Calculated properties

When an O atom (neighbours Ga at 1.85 Å (which has 4 O), In at 2.11 Å (4 O), In at 2.12 Å (5 O); 3.86 Å from the defect) at an O vacancy holding one H (charge +1; as H on metal; the missing O was bonded to 2 In and 1 Ga; nearest metals In at 2.0 Å, In at 2.2 Å, Ga at 2.9 Å, Ga at 3.1 Å and Zn at 3.2 Å) in amorphous InGaZnO₄ with a low mass density of 5.53 g cm⁻³ is calculated with HSE06 ΔSCF on r2SCAN geometries (remark: not checked against measurements; a learned potential made the glass; without the cell's charged background, about 0.2 eV higher per unit of positive charge), the O 1s chemical shift in binding energy, referenced to the average of all O sites in the defect-free film is 0.11 eV.